W on Sb's site in rhombohedral Sb2Te3 (space group R-3m) was studied in r2SCAN+rVV10, where its net atomic charge of W from Bader analysis, defect charge state 0 equals 0.86 e.
Within r²SCAN, a W_i center in α-alumina (space group R-3c) (remark: the guest may have taken a host atom's site) is found to have a net atomic charge of W from Bader analysis, defect charge state +5 of 2.85 e, a net atomic charge of W from Bader analysis, defect charge state +4 of 2.43 e and a net atomic charge of W from Bader analysis, defect charge state +3 of 1.96 e.